Calculated properties

Hf3InN (Cmcm, #63), neutral vacant Hf site (Va(Hf)) (14-fold site), 30-atom cell by r2SCAN => mean outward displacement of first-shell atoms from the defect site 0.115 angstrom, max. displacement of host atoms 0.156 angstrom
Ca2Mg10AlGa3 (C2) by LDA => DOS near EF (about ±0.4 eV) 0.358 states/eV per atom
FePd2Ni6 (010) surface (C2/m, #12), 3.6 Å film by r2SCAN => surface energy γ 2.22 J m-2
monoclinic LaTaO4 (P21/c) by LDA => theoretical widest DOS gap near the Fermi level EF 3.377 eV, theoretical occupied-unoccupied gap 3.377 eV
TiRh8, film, in (110) orientation,, about 11 Å thick ({100} on the underlying cubic axes) by PBEsol => WF 4.97 eV
TaVGe (P4/nmm, #129) by LDA => DOS near EF (about ±0.4 eV) 0.604 states/eV per atom
HfZr2TiN4 (P4mm, #99) by PBEsol => B0 274 GPa
Hf3Si (I-4), (110) surface, 7.6 Å film by r²SCAN+D3(BJ)-ATM => WF 3.41 eV
TiIrO4 (I41md) by BLYP => theoretical VBM–CBM gap 0.00 eV
SrHBr2 (Pm, #6) by HSE06 => theoretical VBM–CBM gap 5.65 eV
BeAg2I4 (I-42m) by HSE06 => V/N 36.3 Å3/atom
Cu2Ga2Se3Te (C2, #5), substitutional Al impurity at the Ga site (Al(Ga)), 1 in 8 by DD-RSH-CAM => theoretical widest DOS gap near the Fermi level EF 1.707 eV, theoretical occupied-unoccupied gap 1.707 eV